Relaxed structures from a DFT study of the aqueous cleavage of the Ta-O bond of TaO(OH)2-OTaO(OH)2 (a cluster model of Ta2O5) by OH⁻; 1 further explicit water, hydrolysis

They can include metastable forms and fragments. Learned potentials proposed many of the starting structures.

The reactants' complex (7 H, 9 O and 2 Ta atoms, charge -1, singlet), relaxed in B3LYP-D4 in a continuum of water:
18
pbc="F F F"
O 0.701 0.456 3.454
Ta -0.125 0.579 1.88
O -1.482 1.966 2.297
O -1.563 -0.793 1.789
O 0.937 -0.622 0.701
Ta 0.74 -1.297 -1.094
O 2.167 -2.289 -1.457
O -0.135 -1.044 -2.844
O 1.394 0.774 -1.473
O 0.794 1.986 0.69
O -0.663 -2.524 -0.425
H -2.095 2.287 1.62
H -1.43 -1.5 1.128
H -0.832 -0.387 -2.988
H 1.109 1.211 -2.291
H 1.18 1.387 -0.676
H 0.457 2.892 0.732
H -1.156 -3.083 -1.044

The products' complex (7 H, 9 O and 2 Ta atoms, charge -1, singlet), relaxed in B3LYP-D4 in a continuum of water:
18
pbc="F F F"
O 1.511 0.663 -0.812
Ta 0.132 1.436 0.023
O 1.107 2.58 1.309
O -0.438 3.084 -0.948
O -1.398 0.532 -0.905
Ta 0.195 -2.737 -0.495
O 0.283 -4.5 -0.683
O -0.245 -2.319 1.324
O 1.902 -1.979 -0.959
O -0.439 0.326 1.629
O -1.168 -2.04 -1.659
H 0.653 3.122 1.971
H 0.022 3.905 -0.717
H -0.337 -1.335 1.509
H 1.886 -0.978 -0.931
H -2.309 0.727 -0.638
H -0.023 0.582 2.465
H -1.334 -1.068 -1.485

The reactants' complex (7 H, 9 O and 2 Ta atoms, charge -1, singlet), relaxed in B3LYP-D4 in a continuum of water:
18
pbc="F F F"
O 0.808 0.473 3.173
Ta -0.316 0.77 1.592
O -1.423 1.966 2.618
O -1.822 -0.389 1.202
O 0.809 -0.424 0.568
Ta 0.834 -1.077 -1.298
O 2.236 -2.174 -1.362
O 0.182 -1.207 -3.169
O 1.404 0.83 -1.688
O 0.099 2.168 0.311
O -0.827 -2.078 -0.707
H -1.971 2.586 3.109
H -1.613 -1.09 0.53
H -0.586 -0.699 -3.467
H 1.405 1.119 -2.612
H 0.604 1.842 -0.479
H 1.554 -0.138 3.072
H -1.379 -2.478 -1.394
